{"formula": "Hf3Fe8Ga", "sg": "R3m, rhombohedral", "xc": "r2SCAN", "net spin moment [Bohr magnetons per atom]": 1.28}
{"formula": "Pt5HgP", "sg": "P4/mmm, tetragonal", "xc": "r2SCAN", "theoretical density [g/cc]": 17.99, "formation energy ΔEcp relative to the most competing phases [meV atom⁻¹]": -4, "atomisation energy per atom [eV per atom]": 4.84, "total DOS at the Fermi energy [per eV per atom]": 0.39}
{"formula": "germanium diselenide", "sg": "Fdd2, orthorhombic", "xc": "HSE06+D3", "net spin moment [Bohr magnetons per atom]": 0.00}
{"formula": "Fe4Pt", "sg": "I4/m, tetragonal", "case": "O interstitial defect", "xc": "r2SCAN", "relaxation volume Ω_rel of an interstitial oxygen atom [Å³]": 11.5, "change in total magnetic moment of the cell on adding one O atom [Bohr magnetons]": 1.12}
{"formula": "Ti3SnO7", "sg": "P21/m, monoclinic", "xc": "r2SCAN", "energy of the self-trapped hole level above the valence band maximum [eV]": 1.56, "stabilisation energy of the self-trapped hole relative to the delocalised hole [eV]": 0.699}
{"formula": "Ba15MnO4F24", "sg": "Cm, monoclinic", "xc": "PBE0", "heat of formation [eV per atom]": -3.71}
{"formula": "HfW4O12", "sg": "I4/mmm", "xc": "r2SCAN+U", "net spin moment [Bohr magnetons per atom]": 0.00}
{"formula": "Ag2ZnSiTe4", "sg": "I-4, tetragonal", "case": "temperature: 300, carriers: electrons, doping: 19", "xc": "r2SCAN", "n-type power factor anisotropy at 300 K (AMSET, best-axis peak over worst-axis value at the same doping)": 1.6, "maximum figure of merit zT under electron doping at 300 K using an assumed lattice thermal conductivity": 0.24, "electron deformation potential [eV]": 5.6, "electronic contribution to the dielectric constant as entered in AMSET": 9.3}
{"formula": "MgCd2O3", "sg": "P-3m1", "xc": "HSE06 with spin-orbit coupling where it matters, over all directions", "average electron effective mass [mₑ]": 0.23}
{"formula": "CrSnAsO6", "sg": "P312, trigonal", "case": "element: O", "xc": "r2SCAN+U", "E_f(V_O) at the surface [eV]": 0.95}
{"formula": "Pd2Cu3", "sg": "P4/mmm", "case": "(105) surface", "xc": "r2SCAN", "vacuum work function [eV]": 4.92}
{"formula": "Ag2MgSnS4", "sg": "Pc, monoclinic", "xc": "r2SCAN+rVV10", "net spin moment [Bohr magnetons per atom]": 0.00}
{"formula": "Cu3ZnV4O14", "sg": "P1, triclinic", "xc": "r2SCAN+U", "remark": "the magnetic order is undecided", "net spin moment [Bohr magnetons per atom]": 0.05}
{"formula": "RuAl15C8", "sg": "P3m1, trigonal", "xc": "r2SCAN", "V/N [Å^3/atom]": 13.0}
{"formula": "Nb5V2", "sg": "I4/mmm, tetragonal", "case": "(110) surface", "xc": "r2SCAN", "surface energy [J/m²]": 2.22}
{"formula": "Ag2MgSnTe4", "sg": "I-42m, tetragonal", "xc": "r2SCAN", "bulk modulus B0 [GPa]": 40}
{"formula": "VAl", "sg": "Cmmm", "xc": "r2SCAN", "V/N [Å^3/atom]": 14.5}
{"formula": "Y3BiSe2", "sg": "P-3m1, trigonal", "xc": "r2SCAN", "net spin moment [Bohr magnetons per atom]": 0.00}
{"formula": "nickel orthotitanate", "sg": "Cmmm, orthorhombic", "case": "(201) surface, slab: large", "xc": "r2SCAN", "H2O adsorption energy (r2SCAN) [eV]": -0.80, "NH3 adsorption energy (r2SCAN) [eV]": -1.08, "r²SCAN relative adsorption energy ΔΔE_ads(H2O − NH3) [eV]": 0.277}
{"formula": "ScZrGe4", "sg": "Amm2, orthorhombic", "case": "(001) surface", "xc": "the study of adsorption in HSE06+D4 (starting from r2SCAN's structures)", "energy of adsorption of hydrogen from D4-corrected HSE06 [eV]": -0.17, "energy of adsorption of sulfur from D4-corrected HSE06 [eV]": -1.64, "difference in adsorption energies ΔE_ads(H) − ΔE_ads(S) from D4-corrected HSE06 [eV]": 1.47}
{"formula": "(CH7N4)(C3H2O5N5)", "sg": "P-1, triclinic", "xc": "r2SCAN+rVV10", "elastic shear modulus [GPa]": 12, "elastic modulus [GPa]": 31}
{"formula": "Rb2Tl2V2O7", "sg": "P-3m1, trigonal", "xc": "r2SCAN", "theoretical density [g/cc]": 5.41, "formation energy ΔEcp relative to the most competing phases [meV atom⁻¹]": -27, "atomisation energy per atom [eV per atom]": 4.86}
{"formula": "La3Al5O12 garnet", "xc": "r2SCAN", "energy of the self-trapped hole level above the valence band maximum [eV]": 1.84, "stabilisation energy of the self-trapped hole relative to the delocalised hole [eV]": 0.449}
{"formula": "MgCd24Be7Se32", "sg": "P-43m, cubic", "xc": "r2SCAN+rVV10, from the elastic constants", "longitudinal elastic wave velocity of the polycrystalline aggregate [km/s]": 3.95, "polycrystalline shear wave velocity vs [km/s]": 1.89, "Debye characteristic temperature from elastic data [K]": 214}